DFT results

We ran PBEsol on the band of the symmetric N-C stretch of CH3 bonded to N (one mode per cell) at the reacting site after the step SiMe3(NMe2) → SiMe3* + NMe2* on bare Cu(110) (1.1 nm² cell) (remark: not checked against measurements; the product may have lower forms) and found that its infrared intensity (per cell, field normal to the surface) is 11 km/mol.

We ran PBEsol on the band of the Ga-O stretch of OH bonded to Ga (one mode per cell) at the reacting site before the step O-H* + O-SiMe2(NMe2)* → (O)2SiMe2* + HNMe2 (earlier: SiMe2(NMe2)2 binds at O-H and loses NMe2 as HNMe2) on amorphous InGaZnO4 with 6.9 OH per nm² (1.2 nm² cell) (remark: not checked against measurements; one small patch, and a learned potential made the glass; rough, from few k-points) and found that its infrared intensity (per cell, summed over both in-plane directions) is 60 km/mol.